Computed values

* 4H-SnS2 in P6_3mc, #186: DFT (LDA) (remark: doubtful: it includes the strain energy of another functional's geometry) heat of formation -0.52 eV/atom [experiment: SnS2 (berndtite, P-3m1): formation enthalpy -36.7 kcal/mol]